Calculated properties

We ran SOGGA on the point defect Se_O (site 2 of 8) in silicon dioxide (SiO2) (C2/m) (1 in 24) and found that its theoretical largest spacing between adjacent energy levels near the Fermi level is 4.128 eV and its theoretical energy of the lowest unoccupied state relative to the highest occupied state is 4.128 eV. As measured, undoped SiO2 (amorphous, fused silica) has a band gap of 9.0 eV (298 K).